DFT results

## Mo [Im-3m, cubic], stretched along [210], otherwise unconstrained
DFT (r2SCAN) results
distance between the Mo-Mo neighbours that the load stretches most (at 0% tensile strain): 3.151 Å
distance between the Mo-Mo neighbours that the load stretches most (at 1% tensile strain): 3.171 Å
distance between the Mo-Mo neighbours that the load stretches most (at 2.5% tensile strain): 3.200 Å
distance between the Mo-Mo neighbours that the load stretches most (at 5% tensile strain): 3.252 Å
distance between the Mo-Mo neighbours that the load stretches most (at 7.5% tensile strain): 3.306 Å
distance between the Mo-Mo neighbours that the load stretches most (at 10% tensile strain): 3.364 Å